Calculated properties

PBEsol+DMFT gives NaVI3 (space group P63/mmc) (remark: not the ground state) a largest long-lived d-shell local moment in the paramagnetic state of 3.002 Bohr magnetons and a largest instantaneous d-electron local moment of 3.093 Bohr magnetons.
PBEsol+DMFT gives Hf1 Si2 Ti1 (space group Pmn21) a largest long-lived d-shell local moment in the paramagnetic state of 0.087 Bohr magnetons, a largest instantaneous d-electron local moment of 1.630 Bohr magnetons and a quasiparticle mass enhancement of 1.082.
PBEsol+DMFT gives Co2 Rh1 Ti3 (space group P4/mmm) a largest long-lived d-shell local moment in the paramagnetic state of 0.454 Bohr magnetons, a largest instantaneous d-electron local moment of 1.624 Bohr magnetons and a quasiparticle mass enhancement of 1.497.
PBEsol+DMFT predicts that Co1 I1 Te1 (space group Pmmn) (+2.4% strain along [100], no Poisson relaxation) has a largest long-lived d-shell local moment in the paramagnetic state of 0.200 Bohr magnetons, a largest instantaneous d-electron local moment of 1.366 Bohr magnetons and a quasiparticle mass enhancement of 1.536.
PBEsol+DMFT predicts that ErCoZn (space group Imma) has a largest long-lived d-shell local moment in the paramagnetic state of 0.243 Bohr magnetons, a largest instantaneous d-electron local moment of 1.438 Bohr magnetons and a quasiparticle mass enhancement of 1.300.
PBEsol+DMFT gives Mo3 Ti1 (space group Immm) a largest long-lived d-shell local moment in the paramagnetic state of 0.109 Bohr magnetons, a largest instantaneous d-electron local moment of 1.766 Bohr magnetons and a quasiparticle mass enhancement of 1.118.
PBEsol+DMFT predicts that LaNiAl (space group P4/nmm) has a largest long-lived d-shell local moment in the paramagnetic state of 0.044 Bohr magnetons, a largest instantaneous d-electron local moment of 0.985 Bohr magnetons and a quasiparticle mass enhancement of 1.080.
PBEsol+DMFT gives LaNiGe (space group I41md) a largest long-lived d-shell local moment in the paramagnetic state of 0.074 Bohr magnetons, a largest instantaneous d-electron local moment of 1.010 Bohr magnetons and a quasiparticle mass enhancement of 1.183.
PBEsol+DMFT predicts that Al2 Pt1 Ru1 (space group P4/mmm) has a largest long-lived d-shell local moment in the paramagnetic state of 0.000 Bohr magnetons, a largest instantaneous d-electron local moment of 1.361 Bohr magnetons and a quasiparticle mass enhancement of 1.064.
PBEsol+DMFT gives Hf1 Li1 Ni1 (space group I4mm) a largest long-lived d-shell local moment in the paramagnetic state of 0.050 Bohr magnetons, a largest instantaneous d-electron local moment of 1.035 Bohr magnetons and a quasiparticle mass enhancement of 1.096.
PBEsol+DMFT predicts that Cd1 Cr1 F6 In1 (space group P312) has a largest long-lived d-shell local moment in the paramagnetic state of 2.933 Bohr magnetons and a largest instantaneous d-electron local moment of 3.015 Bohr magnetons.
PBEsol+DMFT gives Ga1 Mn2 Ti1 (space group Fm-3m) a largest long-lived d-shell local moment in the paramagnetic state of 2.021 Bohr magnetons and a largest instantaneous d-electron local moment of 2.734 Bohr magnetons.
PBEsol+DMFT predicts that Fe1 Hf1 S2 (space group P-31m) (remark: not the ground state) has a largest long-lived d-shell local moment in the paramagnetic state of 2.540 Bohr magnetons and a largest instantaneous d-electron local moment of 2.709 Bohr magnetons.
PBEsol+DMFT gives Cr1 N1 Zr1 (space group P4/nmm) a largest long-lived d-shell local moment in the paramagnetic state of 0.415 Bohr magnetons, a largest instantaneous d-electron local moment of 2.059 Bohr magnetons and a quasiparticle mass enhancement of 1.427.
PBEsol+DMFT gives antiperovskite Co3InN a largest long-lived d-shell local moment in the paramagnetic state of 0.508 Bohr magnetons, a largest instantaneous d-electron local moment of 1.481 Bohr magnetons and a quasiparticle mass enhancement of 2.041.
PBEsol+DMFT predicts that NbIrSn (space group F-43m) has a largest long-lived d-shell local moment in the paramagnetic state of 0.000 Bohr magnetons and a largest instantaneous d-electron local moment of 1.708 Bohr magnetons.
PBEsol+DMFT gives cubic BaNbO3 a largest long-lived d-shell local moment in the paramagnetic state of 0.179 Bohr magnetons, a largest instantaneous d-electron local moment of 1.488 Bohr magnetons and a quasiparticle mass enhancement of 1.234.
PBEsol+DMFT predicts that In1 Ni2 Pd1 Sb1 (space group P3m1) has a largest long-lived d-shell local moment in the paramagnetic state of 0.097 Bohr magnetons, a largest instantaneous d-electron local moment of 0.982 Bohr magnetons and a quasiparticle mass enhancement of 1.281.
PBEsol+DMFT predicts that alpha-VIr (space group Cmmm) has a largest long-lived d-shell local moment in the paramagnetic state of 0.286 Bohr magnetons, a largest instantaneous d-electron local moment of 1.841 Bohr magnetons and a quasiparticle mass enhancement of 1.340.
PBEsol+DMFT predicts that VSn2Se4Te2 (space group C2/m) (remark: not the ground state) has a largest long-lived d-shell local moment in the paramagnetic state of 1.764 Bohr magnetons, a largest instantaneous d-electron local moment of 2.391 Bohr magnetons and a quasiparticle mass enhancement of 2.305.
PBEsol+DMFT gives Cu2 Ga1 Ni3 (space group P2/m) a largest long-lived d-shell local moment in the paramagnetic state of 0.103 Bohr magnetons, a largest instantaneous d-electron local moment of 0.982 Bohr magnetons and a quasiparticle mass enhancement of 1.449.
PBEsol+DMFT predicts that Au1 Co2 Mn1 N1 (space group P4/mmm) (with the lattice vectors of MnCo2CuN) has a largest long-lived d-shell local moment in the paramagnetic state of 3.316 Bohr magnetons and a largest instantaneous d-electron local moment of 3.525 Bohr magnetons.
PBEsol+DMFT predicts that Mn1 Sn1 (space group P213) (with the lattice vectors of MnGe) has a largest long-lived d-shell local moment in the paramagnetic state of 1.328 Bohr magnetons, a largest instantaneous d-electron local moment of 2.275 Bohr magnetons and a quasiparticle mass enhancement of 2.794.
PBEsol+DMFT predicts that Co1 Pt8 (space group I4/mmm) ((001) in-plane biaxial strain of +1.5%) has a largest long-lived d-shell local moment in the paramagnetic state of 1.826 Bohr magnetons and a largest instantaneous d-electron local moment of 2.021 Bohr magnetons.